Computed values

When the gas-phase dissociative electron attachment e⁻ + PMe3 → PMe2 + CH3⁻ is calculated with B2GP-PLYP-D3(BJ)//ωB97X-D3(BJ) (remark: not checked against measurements), the thermochemical threshold Eth(0 K) is 3.06 eV.